We ran rev-vdW-DF2 on C adatom on Ir(211) and found that its shortest C-Ir distance (adsorbate C, surface Ir) is 1.92 Å.